First-principles data

[r2SCAN+rVV10] Y adatom on free-standing monolayer 2H-WS2 (remark: the same atoms are lower as another defect; such values missed their lab check): transition level above valence band (+1/0) = 1.31 eV, transition level below conduction band (+1/0) = 0.66 eV, transition level relative to the vacuum level (+1/0) = -4.64 eV